First-principles data

According to DD-r²SCANH, ZnHOF (space group R3m, #160) (started as Cm) has a theoretical electronic band gap of 7.61 eV. In experiments on ZnHOF (Pna21), the optical gap is 3.25 eV (298 K, indirect transition assumed, UV-Vis Tauc plot).